Calculated properties

* Fe4NbTi5 (space group P4/mmm): DFT-r2SCAN small-sphere absorption in water over the 400–700 nm range 7.7 μm²/μm³, small-sphere absorption in water over the 700–1350 nm range 3.3 μm²/μm³